| crystal | symmetry | system | functional | remark | result |
|---|---|---|---|---|---|
| CrSb₇As₂₄Te₄₈ | Cm | - | r2SCAN+rVV10 | the magnetic order is undecided | maximum local magnetic moment 3.12 Bohr magnetons; magnetic polarization J 0.01 T; lowest energy among non-FM spin configurations, referenced to FM 0.0 meV per magnetic atom |
| Ta₅NbC₆ | C2/m | (131) slab | r2SCAN | - | workfunction 3.6 eV |
| Ti5TaC3 | C2/m | interstitial C | r2SCAN | - | E_bind (single C interstitial) 0.95 eV; ΔV_rel(C_i) 2.1 Å3; change in total magnetization of the cell upon insertion of one C atom 0.00 Bohr magnetons |
| K₂Y₄Cu₄Se₉ | C2/m | - | r2SCAN+rVV10 | - | E_f -1.5 eV per atom |
| lanthanum(III) formate | R3m | - | r2SCAN+rVV10 | - | shear modulus 29 GPa; Young's modulus 77 GPa |
| Ta₂Se | P4/nmm | - | r2SCAN+rVV10 | - | total magnetic moment per atom 0.0 μ_B/atom |
| Sr₂Ni₉Zn | Cmmm | - | r2SCAN | - | density ρ 7.38 g/cc; energy relative to the most stable decomposition products 44 meV per atom; cohesive energy E_c 3.93 eV per atom; DOS at the Fermi level 0.82 per eV per atom |
| GdZnGe | P6₃/mmc | - | r2SCAN | - | bulk modulus B_0 83 GPa |